Simulation summary

Q: What does RPBE give for Te diffusion in bulk fcc Ag (remark: the same calculation in r2SCAN missed its lab check)?
A: The Te_Ag–V_Ag pair migration barrier is 0.57 eV.